Simulation summary

(0001)-oriented hexagonal La2O3 with a hydroxylated surface carrying 10.0 OH sites per nm², C atom (in C7H12NOZr; bonded to 3 H and N; one of 2 alike) of the adsorbed product of the step O-Zr(C5H5)(NMe2)2* + H2O → O-Zr(C5H5)(NMe2)(OH)* + HNMe2 (earlier: ZrCp(NMe2)3 binds at O-H and loses NMe2 as HNMe2), surface concentration Γ = 0.83 nm⁻² by r2SCAN on r2SCAN+rVV10 geometries (remark: one of several forms of this termination; the surface is metastable, as it has a lower form; the product may have lower forms; a little less sure, as it converged slowly) → Bader atomic charge q(C) in the core-hole final state, hole charge counted -0.76 e, number of electrons gained by the adsorbate on core-hole formation from Bader analysis, which overestimates the charge transfer 0.13